Simulation summary

1. In-Ga-Zn oxide (amorphous, 1:1:4 metal atomic ratio), O atom (bonded to 2 In and 2 Zn at 2.01 to 2.15 Å), defect-free, quenched sample 5: r2SCAN with semicore states (remark: such values missed their lab check; a learned potential made the glass) C_Q (e²qQ/h) of ¹⁷O 1.86 MHz
2. water-induced Cd–S bond scission in aqueous Cd(OH)(H$_2$O)$_2$-SH (a molecular model of CdS), 3 further explicit waters, in pure water, hydrolysis: LC-ωPBE-D3(BJ)/SMD//B3LYP-D4 (remark: this method missed its lab check; includes the metal's uptake of water; the metal may hold too few waters) G(reactant complex) − G(separated reactants) at 25 °C -1.8 kJ mol⁻¹, free energy change from the separate reactants to the Cd-S bond-breaking transition state at 25 °C 60.9 kJ mol⁻¹, ΔG(separated reactants → product complex) at 25 °C 58.4 kJ mol⁻¹